bare W(110) surface versus an amorphous Si<sub>3</sub>N<sub>4</sub> surface with 4.3 NH<sub>2</sub> per nm² and 4.3 NH per nm², initial uptake of TaCl5 after the inhibitor aniline (100 Pa; a full layer wherever it stays), precursor at 10 Pa / transition-state theory on rev-vdW-DF2//r2SCAN+rVV10 (no better than guessing on published processes) (remark: this method missed its lab check on sticking probabilities; first steps on ideal surfaces, not a film's selectivity; one patch of a glass that a learned potential made; the slab has a lower form; this approach missed its lab check on selectivity; uptake on W(110) may be too high) / log10 of the relative uptake rate on W(110) versus Si<sub>3</sub>N<sub>4</sub> at 250 °C: 0.0 / log10 of the relative uptake rate on W(110) versus Si<sub>3</sub>N<sub>4</sub> at 400 °C: 0.0 / log10 of the relative uptake rate on W(110) versus Si<sub>3</sub>N<sub>4</sub> at 550 °C: 0.4